Calculations on ScPbSe2I in I-4m2, No. 119 with RPBE+SOC yield a formation energy of -0.88 eV per atom.